ordered Ti3Ga0.5Al0.5 (P-6m2)
functional: PBE
net spin moment: 0.00 μB/atom

MnSrBr4 (P2/m)
functional: r²SCAN+U+rVV10
E_f: -1.77 eV/atom

aluminum orthophosphate (I-4)
functional: r²SCAN0
computed smallest direct band-gap energy E_g,dir: 8.77 eV
ρ: 2.19 g/cm3
formation energy ΔE_cp relative to the most competing phases: -82 meV atom⁻¹
expt.: AlPO4 (trigonal, P3121): density 2.556 g/cm³ (single crystal, 298 K)

BiSiS3 (R-3)
functional: r²SCAN+rVV10
ρ: 4.55 g/cm3
formation energy ΔE_cp relative to the most competing phases: 51 meV atom⁻¹
atomization energy per atom: 3.87 eV/atom